Simulation summary

Crystal & Symmetry & Case & experimental value & Method & Remark & Result \\
\hline
ordered Hf0.6Zr0.4Se2 & No. 12 & - & - & rev-vdW-DF2 & doubtful: it includes the strain energy of another functional's geometry & formation enthalpy -1.39 eV atom⁻¹ \\
Pb2Sn2SSe3 & C2/m & - & - & PET-MAD-S 1.6 (machine-learned potential) & - & V/N 27.8 Å³ per atom \\
AgC6F5 & No. 63 & - & - & ωB97X & - & theoretical largest energy gap near the Fermi level 8.900 eV; theoretical E_LUMO − E_HOMO 8.900 eV \\
TaInO4 & No. 109 & neutral Ta-on-In antisite defect (Ta(In)), 24-atom supercell & - & r2SCAN & doubtful: the moment doesn't fit the electron count, so bands are partly filled on this k-mesh & total magnetization of the cell 1.608 μ_B; largest on-site spin moment 0.725 μ_B \\
ZnAg2SiTe4 & No. 82 & Bi replacing Si (Bi(Si)), 1 out of 5 & - & DD-r²SCANH & - & theoretical largest energy gap near the Fermi level 0.858 eV; theoretical E_LUMO − E_HOMO 0.655 eV; total magnetization of the cell 1 μ_B; largest on-site spin moment 0.159 μ_B \\
PtVSe4 & - & P replacing Se (P(Se)) (site 3 of 4) in a sheet, dopant: P, 12.5% & - & LDA & - & total magnetization of the cell 0.933 μ_B; largest on-site spin moment 0.579 μ_B \\
Sc2Sr3O6 & No. 139 & Na replacing Sr (Na(Sr)) (8-fold site), 1 out of 9 & - & PBEsol & doubtful & total magnetization of the cell 0.250 μ_B; largest on-site spin moment 0.023 μ_B \\
rock-salt AlN & - & - & AlN (P63mc): shear modulus = 137 GPa (ceramic, 298 K), Young's modulus = 345 GPa (298 K), Poisson's ratio = 0.24 (ceramic, substrate material) & HSE06 & - & G_Hill 240.4 GPa; E_Hill 561.1 GPa; single-crystal elastic constant C11 476.9 GPa; single-crystal elastic constant C12 182.6 GPa; single-crystal elastic constant C44 334.2 GPa; Voigt-Reuss-Hill Poisson ratio ν_VRH 0.167 \\